| compound | symmetry | functional | formation enthalpy [eV atom⁻¹] |
|---|---|---|---|
| IrRuScY | F-43m | r2SCAN | -0.71 |
| Ag2Pd3Mg2 | R-3m | r2SCAN | -0.37 |
| AlCuNiHf | P-3m1 | r2SCAN | -0.52 |
| PtLiBr4 | P21/c | r2SCAN+rVV10 | -0.77 |
| Mn2CuPbCl8 | Cmmm | r2SCAN+U+rVV10 | -1.27 |
| GaAg2Sr6 | Fmmm | r2SCAN | -0.22 |
| Sn2Cu2Th | P4/nmm | r2SCAN | -0.37 |
| Mn5Ge3Br16 | Cm | r2SCAN+U+rVV10 | -0.97 |